Simulation summary

Compound & Space group & Method & Result \\
\hline
Lu2RhAl2 & Immm & PBE & crystal density 8.26 g/cm^3; E$_{hull}$ (compound itself excluded from the hull) 92 meV atom⁻¹; cohesive energy E$_c$ 4.81 eV atom⁻¹; density of states at the Fermi level 0.55 per eV per atom \\
CaMnGa & P4/nmm, #129 & r²SCAN & net spin moment 1.32 μB/atom \\